formula  theory  E − E$_{initial}$ [eV]
Si: the Si(001) surface with 3 Al and 1 O added, structure 1d8f6b  Ours   (PBEsol)  -0.79